Calculated properties

1. Ag2GeSeS2 (Cmc21), electrons: HSE06 + SOC S (300 K, doping 1e+18 cm⁻³) -275 μV K⁻¹, S (300 K, doping 1e+19 cm⁻³) -108 μV K⁻¹, S (300 K, doping 1e+20 cm⁻³) -30 μV K⁻¹
2. cesium hexachlorocerate(IV) (Cs2CeCl6) (P-3m1, trigonal), holes: r²SCAN + SOC S (300 K, doping 1e+18 cm⁻³) 740 μV K⁻¹, S (300 K, doping 1e+19 cm⁻³) 541 μV K⁻¹, S (300 K, doping 1e+20 cm⁻³) 344 μV K⁻¹, S (300 K, doping 1e+21 cm⁻³) 154 μV K⁻¹
3. monoclinic terbium oxyhydroxide, n-type carriers: r²SCAN + SOC S (300 K, doping 1e+18 cm⁻³) -396 μV K⁻¹, S (300 K, doping 1e+19 cm⁻³) -206 μV K⁻¹, S (300 K, doping 1e+20 cm⁻³) -66 μV K⁻¹, S (300 K, doping 1e+21 cm⁻³) -34 μV K⁻¹
4. ordered Ga0.25Al0.75Sb (P-43m, cubic), holes: r²SCAN + SOC (remark: The undoped crystal's own electrons and holes change the coefficient by 10 μV/K or more up to 10¹⁸ per cm³ at 900 K, and the second set's often at heavier doping and lower temperature too. Those values hang on the gap, and on giving electrons and holes the same relaxation time. r2SCAN usually makes a gap too narrow. HSE06 gives these bands a gap of 0.90 eV) S (300 K, doping 1e+18 cm⁻³) 423 μV K⁻¹, S (300 K, doping 1e+19 cm⁻³) 231 μV K⁻¹, S (300 K, doping 1e+20 cm⁻³) 84 μV K⁻¹, S (300 K, doping 1e+21 cm⁻³) 26 μV K⁻¹
5. Ba2MgSeO6 (Fm-3m), electrons: r²SCAN + SOC S (300 K, doping 1e+18 cm⁻³) -355 μV K⁻¹, S (300 K, doping 1e+19 cm⁻³) -170 μV K⁻¹, S (300 K, doping 1e+20 cm⁻³) -50 μV K⁻¹
6. Sr3AgSbO6 (R-3c), holes: HSE06 + SOC S (300 K, doping 1e+18 cm⁻³) 745 μV K⁻¹, S (300 K, doping 1e+19 cm⁻³) 547 μV K⁻¹, S (300 K, doping 1e+20 cm⁻³) 349 μV K⁻¹, S (300 K, doping 1e+21 cm⁻³) 157 μV K⁻¹
7. Y2AgP2O (C2/m), holes: HSE06 + SOC S (300 K, doping 1e+18 cm⁻³) 478 μV K⁻¹, S (300 K, doping 1e+19 cm⁻³) 286 μV K⁻¹, S (300 K, doping 1e+20 cm⁻³) 125 μV K⁻¹, S (300 K, doping 1e+21 cm⁻³) 28 μV K⁻¹
8. ordered Cd0.25Zn0.75S (P-43m, cubic), n-type carriers: HSE06 + SOC S (300 K, doping 1e+18 cm⁻³) -286 μV K⁻¹, S (300 K, doping 1e+19 cm⁻³) -115 μV K⁻¹, S (300 K, doping 1e+20 cm⁻³) -30 μV K⁻¹
9. CaGa4O7 (C2/c), electrons: r²SCAN + SOC S (300 K, doping 1e+18 cm⁻³) -366 μV K⁻¹, S (300 K, doping 1e+19 cm⁻³) -180 μV K⁻¹, S (300 K, doping 1e+20 cm⁻³) -53 μV K⁻¹
10. Cu2Mg2Ba3P4 (P-3m1, trigonal), holes: r²SCAN + SOC (remark: The undoped crystal's own electrons and holes change the coefficient by 10 μV/K or more up to 10¹⁸ per cm³ at 300 K, up to 10¹⁹ at 600 K and up to 10²⁰ at 900 K, and the second set's often at heavier doping and lower temperature too. Those values hang on the gap, and on giving electrons and holes the same relaxation time. r2SCAN usually makes a gap too narrow. HSE06 gives these bands a gap of 0.72 eV) S (300 K, doping 1e+18 cm⁻³) 408 μV K⁻¹, S (300 K, doping 1e+19 cm⁻³) 256 μV K⁻¹, S (300 K, doping 1e+20 cm⁻³) 89 μV K⁻¹, S (300 K, doping 1e+21 cm⁻³) 32 μV K⁻¹
11. Al2YN3 (Cmc2_1, orthorhombic), holes: r²SCAN + SOC S (300 K, doping 1e+18 cm⁻³) 543 μV K⁻¹, S (300 K, doping 1e+19 cm⁻³) 347 μV K⁻¹, S (300 K, doping 1e+20 cm⁻³) 172 μV K⁻¹, S (300 K, doping 1e+21 cm⁻³) 78 μV K⁻¹
12. zinc blende aluminum phosphide (F-43m, cubic), n-type carriers: r²SCAN + SOC S (300 K, doping 1e+18 cm⁻³) -458 μV K⁻¹, S (300 K, doping 1e+19 cm⁻³) -264 μV K⁻¹, S (300 K, doping 1e+20 cm⁻³) -100 μV K⁻¹, S (300 K, doping 1e+21 cm⁻³) -28 μV K⁻¹
13. Na2Ca2(CO3)3 (Amm2), holes: r²SCAN + SOC S (300 K, doping 1e+18 cm⁻³) 651 μV K⁻¹, S (300 K, doping 1e+19 cm⁻³) 453 μV K⁻¹, S (300 K, doping 1e+20 cm⁻³) 260 μV K⁻¹, S (300 K, doping 1e+21 cm⁻³) 96 μV K⁻¹
14. Ca2BaO3 (P-3m1, trigonal), n-type carriers: r²SCAN + SOC S (300 K, doping 1e+18 cm⁻³) -542 μV K⁻¹, S (300 K, doping 1e+19 cm⁻³) -345 μV K⁻¹, S (300 K, doping 1e+20 cm⁻³) -162 μV K⁻¹, S (300 K, doping 1e+21 cm⁻³) -46 μV K⁻¹
15. MoSc2Ba3O9 (P-3m1, trigonal), n-type carriers: r²SCAN + SOC S (300 K, doping 1e+18 cm⁻³) -693 μV K⁻¹, S (300 K, doping 1e+19 cm⁻³) -495 μV K⁻¹, S (300 K, doping 1e+20 cm⁻³) -299 μV K⁻¹, S (300 K, doping 1e+21 cm⁻³) -118 μV K⁻¹
16. ZnCdSi2P4 (I-4, tetragonal), n-type carriers: HSE06 + SOC S (300 K, doping 1e+18 cm⁻³) -404 μV K⁻¹, S (300 K, doping 1e+19 cm⁻³) -219 μV K⁻¹, S (300 K, doping 1e+20 cm⁻³) -113 μV K⁻¹, S (300 K, doping 1e+21 cm⁻³) -35 μV K⁻¹